DFT results

Q: What does transition-state theory on ωB97M-V//r2SCAN+rVV10 give for the reaction Si-H* + B2H6 → Si-B2H5* + H2 on Si(100)-2×1:H, with a single H on every dimer atom (1.18 nm² slab cell, gas phase at 10 Pa) (remark: r2SCAN+rVV10 missed its lab check on sticking probabilities; a lower path may exist; other bonds change too)?
A: The activation energy of the reaction from the adsorbed state, from the local Arrhenius slope at 250 °C is 1.72 eV, the log10 of the first-order rate constant for reaction of the adsorbed species, in s⁻¹, at 250 °C is -4.1, the log10(k_−1/s⁻¹) for the reverse step at 250 °C is 10.1 and the log10 of the reaction probability at 250 °C is -17.0.

Task: estimate the transition-state theory on HSE06-D3(BJ)//r2SCAN+rVV10 result for the reaction O-H* + SiHCl3 → O-SiHCl2* + HCl on amorphous Si2N2O with 1.7 NH2, 3.4 OH and 3.4 NH per nm² (1.18 nm² cell, gas at 10 Pa) (remark: r2SCAN+rVV10 missed its lab check on sticking probabilities; includes a surface proton's move; its edge-sharing tetrahedra may be unusually reactive; one patch of a glass that a learned potential made; the slab has a lower form).
Answer: activation energy of the reaction from the adsorbed state, from the local Arrhenius slope at 250 °C 0.23 eV and log10 of the first-order rate constant for reaction of the adsorbed species, in s⁻¹, at 250 °C 10.2

Q: What does transition-state theory on optB88-vdW//r2SCAN+rVV10 give for the reaction C6H6N* + H2 → aniline + H* at a full inhibitor layer of aniline (bound by aniline + OH* → C6H6N* + H2O; 4.5 per nm²) on amorphous Al2O3 with 7.2 OH per nm² (1.11 nm² cell, gas at 10 Pa) (remark: r2SCAN+rVV10 missed its lab check on layers' densities and losses; one patch of a glass that a learned potential made; the slab has a lower form)?
A: The activation energy of the reaction from the adsorbed state, from the local Arrhenius slope at 250 °C is 1.76 eV, the log10 of the first-order rate constant for reaction of the adsorbed species, in s⁻¹, at 250 °C is -5.2, the log10(k_−1/s⁻¹) for the reverse step at 250 °C is 7.5 and the log10 of the reaction probability at 250 °C is -19.1.

Task: estimate the transition-state theory on optB88-vdW//r2SCAN+rVV10 result for the reaction MoO2Cl2 → MoOCl2* + O* at a full inhibitor layer of 1-hexyne (bound by BuCCH → C6H9* + ½ H2; 5.9 per nm²), less one molecule per cell, on Mo (110), bare (1.54 nm² slab cell, gas phase at 10 Pa) (remark: not checked against measurements; from a constrained structure, not a true saddle; other bonds change too; the top may be a constrained point on the way into the layer; with estimated vibrations).
Answer: activation energy of the reaction from the adsorbed state, from the local Arrhenius slope at 400 °C 0.28 eV, log10 of the first-order rate constant for reaction of the adsorbed species, in s⁻¹, at 400 °C 10.0, log10(k_−1/s⁻¹) for the reverse step at 400 °C -7.1 and log10 of the reaction probability at 400 °C -2.0

Task: estimate the transition-state theory on r2SCAN+rVV10 result for the reaction N-H* + HfCl4 → N-HfCl3* + HCl at a full inhibitor layer of butanal (bound by butanal → C4H8O*; 0.9 per nm²) on amorphous Si3N4 with 4.3 NH2 and 4.3 NH per nm² (1.16 nm² cell, gas at 10 Pa) (remark: not checked against measurements; from a constrained structure, not a true saddle; its edge-sharing tetrahedra may be unusually reactive; one patch of a glass that a learned potential made; the slab has a lower form; with estimated vibrations).
Answer: activation energy of the reaction from the adsorbed state, from the local Arrhenius slope at 250 °C 0.69 eV, log10 of the prefactor of the reaction from the adsorbed state in s⁻¹ at 250 °C 13.1, log10 of the first-order rate constant for reaction of the adsorbed species, in s⁻¹, at 250 °C 6.5, log10(k_−1/s⁻¹) for the reverse step at 250 °C 12.5 and log10 of the reaction probability at 250 °C 0.0

Task: estimate the transition-state theory on r2SCAN+rVV10 result for the reaction SiMe2(nBu)(NMe2) → C8H20NSi* + H* (by C-H scission; SiMe2(nBu)(NMe2) = butyl(dimethylamino)dimethylsilane) on bare Ru(0001) (1.01 nm² cell, gas at 10 Pa) (remark: this method missed its lab check on sticking probabilities; crowded by its periodic images).
Answer: activation energy of the reaction from the adsorbed state, from the local Arrhenius slope at 250 °C 0.16 eV, log10 of the prefactor of the reaction from the adsorbed state in s⁻¹ at 250 °C 12.2, log10 of the first-order rate constant for reaction of the adsorbed species, in s⁻¹, at 250 °C 10.6, log10(k_−1/s⁻¹) for the reverse step at 250 °C 2.8 and log10 of the reaction probability at 250 °C 0.0

Q: What does transition-state theory on rev-vdW-DF2//r2SCAN+rVV10 give for the reaction O-H* + Hf(NMe2)4 → O-Hf(NMe2)3* + HNMe2 (Hf(NMe2)4 = tetrakis(dimethylamido)hafnium) at a full inhibitor layer of methoxytrimethylsilane (bound by SiMe3(OMe) + H* → SiC3H9* + CH4O; 2.5 per nm²) on amorphous HfO2 with 6.7 OH per nm² (1.19 nm² cell, gas at 10 Pa) (remark: not checked against measurements; a surface atom is drawn up, over an unknown barrier; one patch of a glass that a learned potential made; the top may be a constrained point on the way into the layer; with estimated vibrations)?
A: The activation energy of the reaction from the adsorbed state, from the local Arrhenius slope at 250 °C is 1.52 eV, the log10 of the first-order rate constant for reaction of the adsorbed species, in s⁻¹, at 250 °C is -4.9, the log10(k_−1/s⁻¹) for the reverse step at 250 °C is 5.7 and the log10 of the reaction probability at 250 °C is -18.3.

Q: What does transition-state theory on ωB97M-V//r2SCAN+rVV10 give for the reaction Ru(C5H5)* + H2 → RuH* + CpH on methylated amorphous SiO2 (a model of SiOCH), with 2.8 Si-CH3 and 1.4 OH per nm², carrying the product of O-H* + RuCp2 → O-Ru(C5H5)* + CpH (1.45 nm² slab cell, gas phase at 10 Pa) (remark: not checked against measurements; a lower path may exist; a spin crossing wasn't calculated; its electronic state is in doubt; one patch of a glass that a learned potential made; the slab may have a lower form; with estimated vibrations)?
A: The activation energy of the reaction from the adsorbed state, from the local Arrhenius slope at 250 °C is 1.69 eV, the log10 of the first-order rate constant for reaction of the adsorbed species, in s⁻¹, at 250 °C is -3.1, the log10(k_−1/s⁻¹) for the reverse step at 250 °C is 3.3 and the log10 of the site-normalized forward reaction rate in s⁻¹ at 250 °C, treating the reaction as irreversible is -9.8.

Q: What does transition-state theory on r2SCAN+rVV10 give for the reaction Mo(C6H6)2 → C12H11Mo* + H* (by C-H scission, on the surface's metal atoms) on bare TiN(100) (1.16 nm² cell, gas at 10 Pa) (remark: this method missed its lab check on sticking probabilities)?
A: The activation energy of the reaction from the adsorbed state, from the local Arrhenius slope at 250 °C is 1.10 eV, the log10 of the prefactor of the reaction from the adsorbed state in s⁻¹ at 250 °C is 12.4 and the log10 of the first-order rate constant for reaction of the adsorbed species, in s⁻¹, at 250 °C is 1.7.

Q: What does transition-state theory on r2SCAN+rVV10 give for the reaction [C2H6N]* + HfCl4 → Cl* + [C2H6N]HfCl3 at a full inhibitor layer of (dimethylamino)trimethylsilane (bound by SiMe3(NMe2) → SiC3H9* + C2H6N*; 1.3 per nm²) on bare C54-TiSi2(001) (1.57 nm² cell, gas at 10 Pa) (remark: not checked against measurements; from a constrained structure, not a true saddle; the slab has a lower form; the top may be a constrained point on the way into the layer; with estimated vibrations)?
A: The activation energy of the reaction from the adsorbed state, from the local Arrhenius slope at 250 °C is 0.06 eV, the log10 of the prefactor of the reaction from the adsorbed state in s⁻¹ at 250 °C is 13.5, the log10 of the first-order rate constant for reaction of the adsorbed species, in s⁻¹, at 250 °C is 12.8 and the log10 of the reaction probability at 250 °C is -0.1.

Q: What does transition-state theory on HSE06-D3(BJ)//r2SCAN+rVV10 give for the reaction O-H* + Ru(EtCp)2 → O-Ru(EtCp)* + EtCpH (Ru(EtCp)2 = bis(ethylcyclopentadienyl)ruthenium) at a full inhibitor layer of aniline (bound by aniline + OH* → C6H6N* + H2O; 2.3 per nm²), less one molecule per cell, on hydroxylated ZrO2(-111) in the monoclinic phase, with 4.5 bridging OH/nm² (1.33 nm² slab cell, gas phase at 10 Pa) (remark: not checked against measurements; an unconfirmed saddle; with estimated vibrations)?
A: The activation energy of the reaction from the adsorbed state, from the local Arrhenius slope at 250 °C is 2.49 eV, the log10 of the first-order rate constant for reaction of the adsorbed species, in s⁻¹, at 250 °C is -11.5, the log10(k_−1/s⁻¹) for the reverse step at 250 °C is 9.1 and the log10 of the reaction probability at 250 °C is -16.9.

Task: estimate the transition-state theory on rev-vdW-DF2//r2SCAN+rVV10 result for the reaction Hf(NEtMe)4 → C12H31HfN4* + H* (by C-H scission; Hf(NEtMe)4 = tetrakis(ethylmethylamido)hafnium) at a full inhibitor layer of pyridine (bound by pyridine → C5H4N* + ½ H2; 4.7 per nm²), less one molecule per cell, on W (110), bare (1.48 nm² slab cell, gas phase at 10 Pa) (remark: not checked against measurements; the inhibitors move aside, over an unknown barrier; with estimated vibrations).
Answer: activation energy of the reaction from the adsorbed state, from the local Arrhenius slope at 250 °C 1.47 eV, log10 of the first-order rate constant for reaction of the adsorbed species, in s⁻¹, at 250 °C -4.8, log10(k_−1/s⁻¹) for the reverse step at 250 °C 3.6 and log10 of the reaction probability at 250 °C -17.3

Q: What does transition-state theory on optB88-vdW//r2SCAN+rVV10 give for the reaction HfCl4 → HfCl3* + Cl* at a full inhibitor layer of bis(dimethylamino)dimethylsilane (bound by SiMe2(NMe2)2 → SiC6H17N2* + ½ H2; 1.2 per nm²), less one molecule per cell, on bare Pt(111) (1.67 nm² cell, gas at 10 Pa) (remark: not checked against measurements; an unconfirmed saddle; with estimated vibrations)?
A: The activation energy of the reaction from the adsorbed state, from the local Arrhenius slope at 250 °C is 0.39 eV, the log10 of the first-order rate constant for reaction of the adsorbed species, in s⁻¹, at 250 °C is 9.3, the log10(k_−1/s⁻¹) for the reverse step at 250 °C is 11.1 and the log10 of the site-normalized forward reaction rate in s⁻¹ at 250 °C, treating the reaction as irreversible is 4.1.

Task: estimate the transition-state theory on optB88-vdW//r2SCAN+rVV10 result for the reaction [C4H9O3P]H* + MoCl5 → [C4H9O3P]MoCl4* + HCl at a full inhibitor layer of butylphosphonic acid (bound by BuPO3H2 + OH* → PC4H10O3* + H2O; 4.7 per nm²) on amorphous Ta2O5 surface with an OH density of 4.7 nm⁻² (1.27 nm² slab cell, gas phase at 10 Pa) (remark: not checked against measurements; an unconfirmed saddle; one patch of a glass that a learned potential made; the slab has a lower form; with estimated vibrations).
Answer: activation energy of the reaction from the adsorbed state, from the local Arrhenius slope at 400 °C 2.36 eV, log10 of the first-order rate constant for reaction of the adsorbed species, in s⁻¹, at 400 °C -4.8 and log10 of the reaction probability at 400 °C -16.4

Task: estimate the transition-state theory on optB88-vdW//r2SCAN+rVV10 result for the reaction BuSH → SBu* + H* (by S-H scission; BuSH = butanethiol) on bare Rh(111) (0.99 nm² cell, gas at 10 Pa) (remark: r2SCAN+rVV10 missed its lab check on sticking probabilities; its electronic state is in doubt; r2SCAN+rVV10's magnetism here may be an artefact).
Answer: activation energy of the reaction from the adsorbed state, from the local Arrhenius slope at 250 °C 0.07 eV, log10 of the first-order rate constant for reaction of the adsorbed species, in s⁻¹, at 250 °C 11.9, log10(k_−1/s⁻¹) for the reverse step at 250 °C 1.9 and log10 of the reaction probability at 250 °C 0.0

Task: estimate the transition-state theory on r2SCAN+rVV10 result for the reaction [C4H10O3P]* + Ru(tmm)(CO)3 → [C4H10O3P]Ru(tmm)(CO)2* + CO (Ru(tmm)(CO)3 = tricarbonyl(trimethylenemethane)ruthenium) at a full inhibitor layer of butylphosphonic acid (bound by BuPO3H2 → PC4H10O3* + ½ H2; 5.4 per nm²), less one molecule per cell, on Cu (111), bare (1.48 nm² slab cell, gas phase at 10 Pa) (remark: not checked against measurements; from a constrained structure, not a true saddle; the products lie above the transition state; the reference layer relaxed to a lower form; the top may be a constrained point on the way into the layer; with estimated vibrations).
Answer: activation energy of the reaction from the adsorbed state, from the local Arrhenius slope at 250 °C 2.69 eV, log10 of the prefactor of the reaction from the adsorbed state in s⁻¹ at 250 °C 12.1, log10 of the first-order rate constant for reaction of the adsorbed species, in s⁻¹, at 250 °C -13.8 and log10 of the reaction probability at 250 °C -32.8

Q: What does transition-state theory on optB88-vdW//r2SCAN+rVV10 give for the reaction [C4H9S]* + Ru(EtCp)2 → EtCp* + [C4H9S]Ru(EtCp) (Ru(EtCp)2 = bis(ethylcyclopentadienyl)ruthenium) at a full inhibitor layer of butanethiol (bound by BuSH + OH* → C4H9S* + H2O; 2.7 per nm²), less one molecule per cell, on amorphous TiO2 with 4.1 OH per nm² (1.46 nm² cell, gas at 10 Pa) (remark: not checked against measurements; a higher saddle may lie on the way; from a constrained structure, not a true saddle; one patch of a glass that a learned potential made; the constraint may raise the top; the products lie above the transition state; with estimated vibrations)?
A: The activation energy of the reaction from the adsorbed state, from the local Arrhenius slope at 250 °C is 2.00 eV, the log10 of the first-order rate constant for reaction of the adsorbed species, in s⁻¹, at 250 °C is -6.5 and the log10 of the reaction probability at 250 °C is -15.3.

Q: What does transition-state theory on optB88-vdW//r2SCAN+rVV10 give for the reaction N-H* + HfI4 → N-HfI3* + HI on AlN(0001) with θ(NH2) = 0.75 and θ(NH3) = 0.25 per top-layer Al atom (1.00 nm² slab cell, gas phase at 10 Pa) (remark: r2SCAN+rVV10 missed its lab check on sticking probabilities; the polar slab has an unscreened field)?
A: The activation energy of the reaction from the adsorbed state, from the local Arrhenius slope at 250 °C is 0.38 eV, the log10 of the first-order rate constant for reaction of the adsorbed species, in s⁻¹, at 250 °C is 9.1 and the log10 of the reaction probability at 250 °C is 0.0.